Calculated properties

Crystal & System & Method & Remark & Optimal packing density among 2.61, 3.13 and 3.91 (lowest energy per molecule) [molecules/nm²] \\
\hline
Si(111):H (1 H per topmost Si) & ordered monolayer of the alkene C8H3F5 (Si-H* + R-CH=CH2 → Si-CH2CH2R*, R = pentafluorophenyl) & rev-vdW-DF2 & this kind of calculation missed its lab check & 3.91 \\